DFT results

| Crystal | Theory | B-O bond length to the leaving ligand in the reactant [angstrom] | Summed Wiberg-Mayer bond order to the departing ligand | Reciprocal of the compliance constant of the bond that breaks [N/m] | sum of Bader atomic charges over the leaving ligand in the reactant [e] | Vertical electronic dissociation energy (unrelaxed fragments) [kJ mol⁻¹] |
|---|---|---|---|---|---|---|
| the gas-phase reaction B(OH) → B + OH | PBE0-D3(BJ) | 1.296 | 1.50 | 758 | -0.86 | 656 |
| the gas-phase reaction BMe2(OPh) → BMe2 + OPh | PBE0-D3(BJ) | 1.371 | 1.15 | 573 | -0.79 | 528 |